{"compound": "(101) Zr₂Ga surface", "space_group": "#140", "system": "slab thickness = 4.2 Å", "method": "MACE-MPA-0 (machine-learned potential)", "surface energy γ [J m-2]": 1.61}
{"compound": "(112̄0) N-phase sodium niobate surface", "system": "slab thickness = 8.2 Å", "method": "DFT-LDA", "remark": "doubtful: it includes the strain energy of another functional's geometry", "surface energy γ [J m-2]": 1.34}
{"compound": "(100) RhCuAl₄ surface", "space_group": "#97", "system": "slab thickness = 8.9 Å", "method": "PET-MAD-S 1.6 (machine-learned potential)", "surface energy γ [J m-2]": 1.69}
{"compound": "(100) YSc₂In₂N₅ surface", "space_group": "#12", "system": "slab thickness = 4.7 Å", "method": "SevenNet-l3i5+D3(BJ) (machine-learned potential)", "surface energy γ [J m-2]": 2.25}
{"compound": "(010) WGeSi surface", "space_group": "#63", "system": "slab thickness = 16.1 Å", "method": "r²SCAN", "remark": "doubtful: it includes the strain energy of another functional's geometry", "surface energy γ [J m-2]": 2.02}
{"compound": "(112̄0) ordered ZnS₀.₅Se₀.₅ surface", "space_group": "#160", "system": "slab thickness = 3.9 Å", "method": "SevenNet-l3i5 (machine-learned potential)", "surface energy γ [J m-2]": 0.30}
{"compound": "Mo (molybdenum)", "space_group": "#229", "system": "(001)-oriented surface, slab thickness = 7.9 Å", "measured": "Mo (Im-3m): mean surface energy = 1.96 J/m² (solid-vapor, at the melting point)", "method": "PW91", "remark": "doubtful: it includes the strain energy of another functional's geometry", "surface energy γ [J m-2]": 3.29}
{"compound": "MgCd2ZnS2O2", "space_group": "Amm2", "system": "(110) surface, 8.7 Å film", "method": "r²SCAN", "remark": "doubtful: it includes the strain energy of another functional's geometry", "surface energy γ [J m-2]": 0.77}
{"compound": "(112̄0) ordered Cd₀.₅Hg₀.₅S₀.₅Se₀.₅ surface", "space_group": "#160", "system": "slab thickness = 8.5 Å", "method": "MS2", "remark": "doubtful: it includes the strain energy of another functional's geometry", "surface energy γ [J m-2]": 0.24}
{"compound": "(112̄0) Ta₂W₂CN₃ surface", "space_group": "#156", "system": "slab thickness = 5.8 Å", "method": "MACE-MPA-0 (machine-learned potential)", "surface energy γ [J m-2]": 2.17}
{"compound": "Ga3Al2As5", "space_group": "R3m", "system": "(11-20) surface, 6.1 Å film", "method": "GGA-PBE", "surface energy γ [J m-2]": 0.65}
{"compound": "(010) Ti₂NbN₃ surface", "space_group": "#71", "system": "slab thickness = 8.6 Å", "method": "rVV10", "remark": "doubtful: it includes the strain energy of another functional's geometry", "surface energy γ [J m-2]": 1.59}
{"compound": "(112̄0) ordered Ga₀.₂₅Al₀.₇₅Sb surface", "space_group": "#160", "system": "slab thickness = 4.4 Å", "method": "GGA-PBEsol", "surface energy γ [J m-2]": 0.52}
{"compound": "TiTaCN", "space_group": "R3m", "system": "(11-20) surface, 7.7 Å film", "method": "GGA-PBE", "remark": "doubtful: it includes the strain energy of another functional's geometry", "surface energy γ [J m-2]": 3.08}
{"compound": "(110) ordered Hf₀.₅Ti₀.₅C surface", "space_group": "#123", "system": "slab thickness = 8.9 Å", "method": "GGA-PBEsol", "surface energy γ [J m-2]": 1.84}
{"compound": "(101) PdPb₂ surface", "space_group": "#140", "system": "slab thickness = 9.1 Å", "method": "GGA-PBE", "surface energy γ [J m-2]": 0.49}